Calculated properties

Within r2SCAN, half-Heusler MgNiSb in No. 216 is found to have a compression modulus of 93 GPa.
Within r2SCAN+rVV10, NaSmSe2 in No. 166 is found to have a compression modulus of 42 GPa.
Within r2SCAN, La2(SeO3)3 in Pnma is found to have a compression modulus of 62 GPa.
BaPt3Au2 in No. 191 was studied in r2SCAN, where its compression modulus equals 138 GPa.
Within r2SCAN, Ti5Se4 in No. 87 is found to have a compression modulus of 60 GPa.
Sb2Se in No. 164 was studied in r2SCAN+rVV10, where its compression modulus equals 36 GPa.
Within r2SCAN+rVV10, Pt2In3 in No. 164 is found to have a compression modulus of 135 GPa.
Within r2SCAN, Li4Fe3Ti3Nb2O16 in No. 1 is found to have a compression modulus of 124 GPa.